Simulation summary

pristine (-111) facet of m-ZrO2, surface Zr atom (bonded to 6 O, and to F of the adsorbate; 1.2 Å below the adsorbate-free surface's top heavy atom) beside intact adsorbed CF4, surface coverage 0.75 nm⁻²; HSE06 ΔSCF on r²SCAN+rVV10 geometries (remark: its lab check passed, but had no case like this; its calibration, in a metal, may not carry over; less sure for a transition metal in a compound); BE(Zr 3d5/2) relative to E_vac of the surface prior to adsorption (single-line experimental calibration): 186.98 eV